With r2SCAN+rVV10, we obtain for C₁₆H₃₂Cl₂Ga₂N₂O₂ [P1̄] an electric field gradient V_zz at N of -5.37 ×10²¹ V/m², an EFG asymmetry parameter η at the N site of 0.61, a N quadrupolar coupling magnitude of 2.65 MHz, a N NQR frequency ν_NQR (highest line) of 2.39 MHz, an electric field gradient V_zz at Ga of -23.6 ×10²¹ V/m² and an EFG asymmetry parameter η at the Ga site of 0.46.